Calculated properties

Al$_{4}$P$_{3}$As (P-4m2, No. 115), $\mathrm{Se_{P}}$ center (site 2 of 2), under +1.5% of biaxial strain in the (001) plane, 1 in 12
functional: BLYP
remark: doubtful: it includes the strain energy of another functional's geometry
substitution energy: 0.99 eV

Al$_{5}$Co$_{2}$ (P6$_{3}$/mmc, No. 194), $\mathrm{Zn_{Al}}$ center (next to 10 Al and 3 Co), 1 in 20
functional: LDA
remark: doubtful: it includes the strain energy of another functional's geometry
substitution energy: 0.56 eV

CuInTe2 (I-42d), Sn substituting for In, 1 in 8
functional: GGA-PBE
substitution energy: 0.76 eV

ZrHf$_{2}$BC$_{2}$ (P3m1, No. 156), $\mathrm{Ti_{Zr}}$ center, 1 in 4
functional: PET-OMat-S (machine-learned potential)
substitution energy: 0.38 eV

MnSiN2 (Pna21), Ga substituting for Si, 1 in 8
functional: MACE-MPA-0 (machine-learned potential)
substitution energy: 2.10 eV

tantalum diselenide (TaSe$_{2}$) (P6$_{3}$/mmc, No. 194), $\mathrm{Cl_{Se}}$ center, 1 in 16
functional: PBE+D3(BJ)
substitution energy: -0.89 eV

WTaS$_{4}$ (P-6m2, No. 187), $\mathrm{La_{Ta}}$ center, 1 in 4
functional: optB88-vdW
remark: doubtful: it includes the strain energy of another functional's geometry
substitution energy: 2.44 eV

AlIn$_{2}$Sb$_{3}$ (I-4m2, No. 119), $\mathrm{Pb_{Al}}$ center, 1 in 5
functional: GGA-PBE
remark: doubtful: it includes the strain energy of another functional's geometry
substitution energy: 0.81 eV